First-principles data

- one Cd atom on free-standing pristine monolayer GaS, at the transition state for passing through: r2SCAN+rVV10 deformation energy of the sheet 3.65 eV